PBEsol gives Co_Al at the Σ5 (210)[001] STGB of CsCl-type NiAl (one impurity atom per 0.73 nm²) (remark: not checked against measurements) an energy change on moving the solute from a substitutional site in bulk NiAl to the most stable segregation site of -0.35 eV.